Computed values

## Pb3Si5 (No. 21), lattice parameters set to Pb3Ge5 values
r2SCAN results
computed E_gap: 0.00 eV

## Hf2TiSiO8 (I-4m2), +1.2% shear strain between [110] and [001]
HSE06 results
computed E_gap: 5.55 eV

## ScAuH2F2 (No. 160), at 4.5 GPa
vdW-DF-cx results
computed E_gap: 0.00 eV

## CaPbZr2O6 (No. 25)
PBE0@PBE results
computed E_gap: 5.38 eV

## Cu2Co3Ni3 (No. 166), at 5 GPa
PBEsol results
computed E_gap: 0.00 eV

## Cs4HgP2 (No. 166)
PBEsol results
computed E_gap: 0.80 eV

## Nb2O5 (No. 11)
PBE+D3(BJ) results
computed E_gap: 2.73 eV
measured: Nb2O5 (phase not stated): band gap = 3.4 eV (n-type)

## zinc-blende SiGe (F-43m), +2.25% shear strain between [110] and [001]
PBE results
computed E_gap: 0.44 eV
measured: Si0.5Ge0.5 (alloy, amorphous): optical gap = 1.43 eV (film, hydrogenated a-Si,Ge:H, about 50 at.% Ge, magnetron sputtered, Tauc plot)

## Zr2Fe3Ge (No. 194), AFM, alternating (0001) planes
PBE results
computed E_gap: 0.00 eV

## BaSrTi2O6 (No. 123)
PBE results
computed E_gap: 1.88 eV
measured: Ba0.5Sr0.5TiO3 (alloy, Pm-3m): optical gap = 3.2 eV (film, spin-coated at 8000 rpm on Si(100), annealed 850 C, reflectance Tauc plot)

## alpha-quartz SiO2 (P3121), -1.5% biaxial strain in the (0001) plane
PBE results
computed E_gap: 5.68 eV
measured: unstrained SiO2 (quartz, P3121): band gap = 9.0 eV (approximate)

## HfSi3O8 (No. 5)
WC results
computed E_gap: 5.55 eV

## La2CoTiO6 (P4/mmm)
PBE results
computed E_gap: 0.00 eV

## Sb2Te3, 2D sheet, ε_yy = +4%, other strain components zero, y in-plane and ⊥ shortest lattice vector
HSE06@PBE results
computed E_gap: 1.08 eV

## LuScTa2O8 (P2), +0.75% uniaxial strain along [001]
PBE results
computed E_gap: 4.03 eV

## cubic antiperovskite Ca3NP
GW (G₀W₀@PBE) results
computed E_gap: 1.36 eV

## wurtzite AlAs
PBE results
computed E_gap: 1.68 eV
measured: AlAs (F-43m): band gap = 2.16 eV (298 K)

## Hf4SSe6Te (No. 6), biaxial ε_∥ = +1.2%, (001) plane
PBE0 results
remark: doubtful: the run may have ended in a false, metastable or unconverged electronic or spin state
computed E_gap: 0.00 eV

## NbTi3O8 (P63mc)
LAK results
computed E_gap: 0.00 eV

## WMoO6 (No. 129)
PBEsol results
computed E_gap: 0.16 eV

## CoCl2, 2D sheet, under an in-plane biaxial strain of +3.6%
PBEsol results
computed E_gap: 0.22 eV

## Pb2SnZrO6 (No. 123)
r2SCAN results
computed E_gap: 2.88 eV

## Mo2BC (No. 119), biaxial ε_∥ = -1%, (001) plane
PBEsol results
computed E_gap: 0.00 eV
measured: unstrained Mo2BC (Cmcm): band gap = 0 eV (a metal, no gap)

## HfZrSi2O8 (C222)
LDA results
computed E_gap: 3.69 eV

## InGa2As3 (No. 156)
HSE06 results
computed E_gap: 0.72 eV

## Zn3SeTe2 (No. 156)
GW (G₀W₀@LDA) results
computed E_gap: 1.38 eV

## Zn2SSe (No. 8)
LDA results
computed E_gap: 1.57 eV

## Ba3HfTi2O9 (No. 38)
PBEsol+U results
computed E_gap: 2.44 eV

## In2GaAlAs4 (P3m1)
r2SCAN results
computed E_gap: 0.17 eV

## CaTaNb2O6 (No. 38)
r2SCAN results
computed E_gap: 0.00 eV

## CaHgC2O6 (R-3)
AM05+U results
computed E_gap: 2.08 eV

## Bi2S3 (Pnma), -2% uniaxial strain along [010]
LDA results
computed E_gap: 1.12 eV
measured: unstrained Bi2S3 (Pnma): band gap = 1.3 eV (298 K)